Y4Mn3Co3Al2 [P-6m2, #187]; DFT (r2SCAN); magnetic moment 0.04 Bohr magnetons per atom
CaAlIO6 [P312, #149]; DFT (r2SCAN); magnetic moment 0.00 Bohr magnetons per atom
Ti2VMoTe5 [P21/m, #11]; r2SCAN+rVV10 (remark: the magnetic order is undecided); magnetic moment 0.06 Bohr magnetons per atom
Th2W2O7 [Fd-3m, #227]; r2SCAN+U; magnetic moment 0.00 Bohr magnetons per atom